Computed values

## (001) RhIrLa2B2N2 surface (P-4m2), 22.5 Å film
r2SCAN+SOC results
remark: doubtful: it includes the strain energy of another functional's geometry
surface energy γ: 1.03 J/m²

## (11-20) MoNbTi surface (P3m1), 11.2 Å film
r2SCAN+D3(BJ)-ATM+SOC results
remark: doubtful: it includes the strain energy of another functional's geometry
surface energy γ: 2.61 J/m²